Simulation summary

tetragonal Ca$_{8}$BiSb$_{5}$ (calcium bismuth antimonide) (I$\bar{4}$, No. 82) | r2SCAN+rVV10 | worst-axis resistivity scaling figure of merit ρ$_{0}$ × λ: 37.8 ×10⁻¹⁶ Ω m²
monoclinic ordered Ba$_{0.5}$Sr$_{1.5}$Pt (C2/m, No. 12) | r2SCAN+rVV10 | worst-axis resistivity scaling figure of merit ρ$_{0}$ × λ: 46.5 ×10⁻¹⁶ Ω m²
monoclinic intermetallic La$_{7}$Mg$_{3}$Rh$_{2}$ (Cm, No. 8) | r2SCAN meta-GGA | worst-axis resistivity scaling figure of merit ρ$_{0}$ × λ: 59.8 ×10⁻¹⁶ Ω m²
MgRhGe4 (I4/mcm) | r2SCAN meta-GGA | worst-axis resistivity scaling figure of merit ρ$_{0}$ × λ: 27.7 ×10⁻¹⁶ Ω m²
orthorhombic intermetallic Y$_{2}$Rh$_{2}$Ga (Immm, No. 71) | r2SCAN meta-GGA | worst-axis resistivity scaling figure of merit ρ$_{0}$ × λ: 33.2 ×10⁻¹⁶ Ω m²
Y6Ni2In (Immm) | r2SCAN meta-GGA | worst-axis resistivity scaling figure of merit ρ$_{0}$ × λ: 46.8 ×10⁻¹⁶ Ω m²
monoclinic intermetallic Zr$_{3}$Au$_{4}$Al$_{2}$ (C2/m, No. 12) | r2SCAN meta-GGA | worst-axis resistivity scaling figure of merit ρ$_{0}$ × λ: 27.6 ×10⁻¹⁶ Ω m² | current spin polarisation P: 2 %
orthorhombic ScCo$_{2}$Ge$_{4}$ (scandium cobalt germanide) (Pnma, No. 62) | r2SCAN meta-GGA | worst-axis resistivity scaling figure of merit ρ$_{0}$ × λ: 168 ×10⁻¹⁶ Ω m²